{"formula": "m-hafnium(IV) oxide", "case": "W_Hf-Sr_Hf pair, in its lowest form at each charge", "xc": "HSE06 hybrid DFT", "remark": "the supercell may bias an open shell's anisotropy; it may have changed its form; not checked against measurements", "transition level above the valence band top at -2% biaxial strain in the (001) plane (-1/-2) [eV]": 4.180}